Calculated properties

Formula & Space group & System & Theory & Remark & Energy of the overall reaction per atom removed [eV] \\
\hline
periodic bulk crystal of MgO & Fm-3m & etch reaction MgO(s) + 2 iPrOH(g) → Mg(OiPr)2(g) + H2O(g) & r2SCAN+rVV10 & - & 3.26 \\
bulk Fe2O3 & R-3c & etch reaction 1/2 Fe2O3(s) + 3 HCOOH(g) → Fe(HCOO)3(g) + 1.5 H2O(g) & RPBE//r2SCAN+rVV10 & only r2SCAN+rVV10 has a lab check's verdict; the last uptake includes an O atom's return to its site & 0.45 \\
β-ZrF$_{4}$(100) plus one ZrF$_{4}$ formula unit & - & reaction Zr* + 4 F* + 2 N2H4(g) → ZrF4(N2H4)2(g) at the added Zr atom (originally bonded to 6 F), 1.54 nm² slab cell & r2SCAN+rVV10 & not checked against measurements & -0.21 \\
periodic bulk crystal of Ga$_{2}$O$_{3}$ & C2/m & etch reaction 1/2 Ga2O3(s) + 3 HCl(g) + PEt3(g) → GaCl3(PEt3)(g) + 1.5 H2O(g) & ωB97M-V//r2SCAN+rVV10 & only r2SCAN+rVV10 has a lab check's verdict & -1.66 \\
periodic bulk crystal of CuBr & F-43m & etch reaction CuBr(s) + 2 NH3(g) → CuBr(NH3)2(g) & ωB97M-V//r2SCAN+rVV10 & only r2SCAN+rVV10 has a lab check's verdict & 0.29 \\
β-ZrF4(100) with one added ZrF4 unit & - & reaction Zr* + 4 F* + 2 SiH4(g) → ZrH2F2(g) + 2 SiH3F(g) at the added Zr atom (originally bonded to 6 F), 1.54 nm² cell & r2SCAN+rVV10 & this method missed its lab check on which materials etch & 4.35 \\
bulk CuCl2 & C2/m & etch reaction CuCl2(s) + 2 PF3(g) → CuCl2(PF3)2(g) & rev-vdW-DF2//r2SCAN+rVV10 & only r2SCAN+rVV10 has a lab check's verdict & 0.70 \\
periodic bulk crystal of CuCl & F-43m & etch reaction CuCl(s) + 2 PEt3(g) → CuCl(PEt3)2(g) & rev-vdW-DF2//r2SCAN+rVV10 & only r2SCAN+rVV10 has a lab check's verdict & -1.07 \\
F-terminated m-HfO$_{2}$($\bar{1}$11) (18.3 F nm⁻²) & - & reaction Hf* + 4 F* + HNMe2(g) → Hf vacancy + HfF3(NMe2)(g) + HF(g) at a top Hf atom (originally bonded to 6 F; already out on the surface, 6.3 Å from its lattice site), after surface restructuring, in a cell of 1.31 nm² & ωB97M-V//r2SCAN+rVV10 & r2SCAN+rVV10 missed its lab check on which materials etch; the surface has many rebuilt forms, and lower ones may exist; the surface is metastable, as it has a lower form & 3.69 \\
CrF$_{3}$(01$\bar{1}$2) at its fivefold site & - & reaction Cr* + 3 F* + 3 HCl(g) → Cr vacancy + CrCl3(g) + 3 HF(g) at a top Cr atom (originally bonded to 5 F), 1.27 nm² slab cell & RPBE//r2SCAN+rVV10 & r2SCAN+rVV10 missed its lab check on which materials etch; includes a rearrangement of the surface & 2.90 \\
fluorinated rutile SnO$_{2}$(110) surface with F coverage of 9.3 nm⁻² & - & reaction Sn* + 4 F* + 2 CH3SH(g) → Sn vacancy + SnF2(SCH3)2(g) + 2 HF(g) at a top Sn atom (originally bonded to 5 O and 1 F), 1.29 nm² slab cell & rev-vdW-DF2//r2SCAN+rVV10 & r2SCAN+rVV10 missed its lab check on which materials etch; sensitive to the slab's thickness & 4.08 \\
periodic bulk crystal of GaF$_{3}$ & R-3c & etch reaction GaF3(s) + PEt3(g) → GaF3(PEt3)(g) & rev-vdW-DF2//r2SCAN+rVV10 & only r2SCAN+rVV10 has a lab check's verdict & 0.44 \\